First-principles data

We ran LAK on r2SCAN geometries on an O atom (bonded to 1 Ga and 3 Zn; 2.71 Å from the defect) at an O vacancy holding one H (charge +1; as H on metal; the missing O was bonded to 2 In and 2 Zn; nearest metals In at 2.0 Å, Zn at 2.2 Å, Zn at 2.2 Å, In at 2.6 Å and Zn at 3.2 Å) in amorphous InGaZnO4 (a-InGaZnO4) (remark: such values missed their lab check; a learned potential made the glass) and found that its ¹⁷O quadrupole coupling C_Q (eQV_zz/h) is 2.87 MHz.